amorphous 1:4:1 indium-gallium-zinc oxide, O atom (bonded to 2 In and 2 Ga at 1.87 to 2.50 Å), defect-free, quenched sample 8 by HSE06 on r2SCAN geometries (remark: such values missed their lab check; a learned potential made the glass) -> electric quadrupole coupling constant C_Q of the O-17 nucleus 4.14 MHz
amorphous In-Ga-O with In:Ga = 1:2, O atom (bonded to 3 In; to 3 In and 1 Ga without the defect; 2.15 Å from the defect) at an O vacancy holding one H (charge +1; as H on metal; the missing O was bonded to 3 In and 1 Ga; nearest metals Ga at 1.9 Å, In at 2.1 Å, In at 2.3 Å, In at 2.7 Å and In at 3.6 Å) by r2SCAN meta-GGA (remark: such values missed their lab check; a learned potential made the glass) -> electric quadrupole coupling constant C_Q of the O-17 nucleus 4.77 MHz, EFG tensor asymmetry 0.52
amorphous Ga-Zn-O with Ga:Zn = 5:1, O atom (bonded to 3 Ga; 2.73 Å from the defect) (the lower in coupling of 2 such) at an O vacancy with one H 2.9 Å away (charge -1; as H on metal; the missing O was bonded to 3 Ga; the metals nearest to the vacant site are Ga at 1.5 Å, Ga at 1.6 Å, Ga at 2.1 Å, Ga at 3.1 Å and Ga at 3.5 Å) by HSE06 on r2SCAN geometries (remark: such values missed their lab check; a learned potential made the glass; metals trap two of the electrons) -> electric quadrupole coupling constant C_Q of the O-17 nucleus 5.53 MHz
amorphous In-Zn-O with In:Zn = 1:3, O atom (bonded to 1 In and 3 Zn; 3.21 Å from the defect) at interstitial H (charge -1; as H on metal; nearest metals In at 1.8 Å, Zn at 2.5 Å, Zn at 2.6 Å, Zn at 2.7 Å and Zn at 3.2 Å) by HSE06 on r2SCAN geometries (remark: such values missed their lab check; a learned potential made the glass; usually not the lowest form at this charge) -> electric quadrupole coupling constant C_Q of the O-17 nucleus -2.58 MHz
amorphous In-Zn-O with In:Zn = 2:1, O atom (bonded to 1 In and 2 Zn; 1.99 Å from the defect) at interstitial H (charge +1; as a hydroxyl; nearest metals Zn at 2.4 Å, Zn at 2.6 Å, In at 2.7 Å, In at 2.9 Å and In at 2.9 Å) by LAK on r2SCAN geometries (remark: such values missed their lab check; a learned potential made the glass) -> electric quadrupole coupling constant C_Q of the O-17 nucleus -4.55 MHz
amorphous In-Ga-Zn oxide (In:Ga:Zn = 1:1:2), O atom (bonded to 1 In, 1 Ga and 1 Zn; to 2 In, 1 Ga and 1 Zn without the defect; 3.69 Å from the defect) at an O vacancy holding two H (charge 0; as two H on metals; the missing O was bonded to 2 In and 2 Zn; nearest metals Zn at 1.8 Å, In at 2.2 Å, In at 2.4 Å, Zn at 2.6 Å and Ga at 3.3 Å) by LAK on r2SCAN geometries (remark: such values missed their lab check; a learned potential made the glass) -> electric quadrupole coupling constant C_Q of the O-17 nucleus 3.40 MHz
amorphous In-Zn oxide (In:Zn = 1:2), O atom (neighbours Zn at 1.89 Å (which has 4 O), Zn at 1.93 Å (3 O), Zn at 2.00 Å (4 O), Zn at 2.24 Å (4 O); 2.97 Å from the defect) at an O vacancy holding one H (charge +1; as H on metal; the missing O was bonded to 4 Zn; nearest metals Zn at 1.9 Å, Zn at 1.9 Å, Zn at 2.4 Å, Zn at 3.1 Å and Zn at 3.2 Å) by HSE06 on r2SCAN geometries (remark: such values missed their lab check; a learned potential made the glass; the sign means little, as η is near 1) -> electric quadrupole coupling constant C_Q of the O-17 nucleus 3.82 MHz, EFG tensor asymmetry 0.98
amorphous In-Ga-Zn oxide (In:Ga:Zn = 2:3:1), O atom (bonded to 2 In and 1 Ga; 3.72 Å from the defect) at interstitial H (charge -1; as H on metal; nearest metals Ga at 1.5 Å, Ga at 2.4 Å, Ga at 2.8 Å, Ga at 3.1 Å and Ga at 3.3 Å) by HSE06 on r2SCAN geometries (remark: such values missed their lab check; a learned potential made the glass; usually not the lowest form at this charge; includes a lasting rearrangement of the glass) -> electric quadrupole coupling constant C_Q of the O-17 nucleus 6.32 MHz
amorphous 2:1:3 indium-gallium-zinc oxide, O atom (bonded to 1 In and 3 Zn at 1.93 to 2.20 Å), defect-free, quenched sample 7 by HSE06 on r2SCAN geometries (remark: such values missed their lab check; a learned potential made the glass) -> electric quadrupole coupling constant C_Q of the O-17 nucleus -1.75 MHz
amorphous 3:1:2 indium-gallium-zinc oxide, O atom (bonded to 3 In and 1 Zn; to 2 In and 1 Zn without the defect; 2.74 Å from the defect) at interstitial H (charge +1; as a hydroxyl; nearest metals Zn at 2.5 Å, In at 2.5 Å, In at 2.8 Å, In at 2.9 Å and Ga at 2.9 Å) by LAK on r2SCAN geometries (remark: such values missed their lab check; a learned potential made the glass; the sign means little, as η is near 1) -> electric quadrupole coupling constant C_Q of the O-17 nucleus -3.05 MHz
amorphous In-Ga oxide (In:Ga = 1:5), O atom (bonded to 3 Ga; 3.99 Å from the defect) at an O vacancy holding two H (charge 0; as two H on metals; the missing O was bonded to 1 In and 2 Ga; nearest metals Ga at 2.0 Å, In at 2.0 Å, Ga at 2.4 Å, Ga at 3.0 Å and Ga at 3.2 Å) by HSE06 on r2SCAN geometries (remark: such values missed their lab check; a learned potential made the glass) -> electric quadrupole coupling constant C_Q of the O-17 nucleus 6.21 MHz
amorphous In-Zn oxide (In:Zn = 5:1), O atom (bonded to 4 In at 2.12 to 2.39 Å), defect-free, quenched sample 6 by HSE06 on r2SCAN geometries (remark: such values missed their lab check; a learned potential made the glass) -> electric quadrupole coupling constant C_Q of the O-17 nucleus 2.20 MHz
amorphous 1:2:1 indium-gallium-zinc oxide, O atom (bonded to 1 In and 2 Ga at 1.86 to 2.25 Å), defect-free, quenched sample 7 by HSE06 on r2SCAN geometries (remark: such values missed their lab check; a learned potential made the glass) -> electric quadrupole coupling constant C_Q of the O-17 nucleus 5.88 MHz
Ga$_2$O$_3$ with an amorphous structure, O atom (neighbours Ga at 1.88 Å (which has 4 O), Ga at 1.93 Å (4 O), Ga at 1.94 Å (5 O); 2.36 Å from the defect) at an O vacancy (charge 0; the missing O was bonded to 3 Ga; nearest metals Ga at 1.5 Å, Ga at 1.6 Å, Ga at 2.1 Å, Ga at 3.2 Å and Ga at 3.4 Å) by LAK on r2SCAN geometries (remark: such values missed their lab check; a learned potential made the glass) -> electric quadrupole coupling constant C_Q of the O-17 nucleus 4.89 MHz, EFG tensor asymmetry 0.23
amorphous 1:3:2 indium-gallium-zinc oxide, O atom (bonded to 1 In, 1 Ga and 1 Zn at 1.95 to 2.10 Å), defect-free, quenched sample 8 by HSE06 on r2SCAN geometries (remark: such values missed their lab check; a learned potential made the glass) -> electric quadrupole coupling constant C_Q of the O-17 nucleus 4.91 MHz
amorphous InGaZnO$_4$ quenched at 3 K/ps, O atom (bonded to 1 In, 1 Ga and 2 Zn at 1.87 to 2.37 Å), defect-free, quenched sample 6 by r2SCAN meta-GGA (remark: such values missed their lab check; a learned potential made the glass) -> electric quadrupole coupling constant C_Q of the O-17 nucleus 2.91 MHz, EFG tensor asymmetry 0.43